DFT results

We ran r²SCAN+U on Bi2Mn2O7 in Fd-3m and found that its net magnetization is 0.00 μB/atom.
We ran r²SCAN on Ba3PtS2 in I4/mmm and found that its net magnetization is 0.00 μB/atom.
When Mg$_2$ZnN$_2$ in I4/mmm, no. 139 is calculated with GGA-PBEsol, the net magnetization is 0.00 μB/atom.
When Li$_3$Nb$_2$N$_4$ in R$\bar{3}$m, no. 166 is calculated with r²SCAN, the net magnetization is 0.00 μB/atom.
We ran r²SCAN+rVV10 on K$_4$Ba$_3$Bi$_7$O$_{21}$ in R$\bar{3}$m, no. 166 and found that its net magnetization is 0.00 μB/atom.
We ran r²SCAN on LiAgIn2Te4 in P2221 and found that its net magnetization is 0.00 μB/atom.
When NaPrSnSe$_3$ in P3m1, no. 156 is calculated with r²SCAN+rVV10 (remark: 4f moments left out), the net magnetization is 0.00 μB/atom.
When Ca$_3$N$_2$ in C2/m, no. 12 is calculated with r²SCAN, the net magnetization is 0.00 μB/atom.
When HgBe$_4$TeSe$_3$ in Cm, no. 8 is calculated with r²SCAN, the net magnetization is 0.00 μB/atom.
We ran GGA-PBEsol on Sc$_4$CON$_2$ in P$\bar{3}$m1, no. 164 (remark: the magnetic order is undecided) and found that its net magnetization is 0.01 μB/atom.
We ran r²SCAN+U on MnRh$_2$O$_4$ in Fd$\bar{3}$m, no. 227 and found that its net magnetization is 0.00 μB/atom.
When MgBr$_2$ in P4$_2$/mnm, no. 136 is calculated with HSE, the net magnetization is 0.00 μB/atom.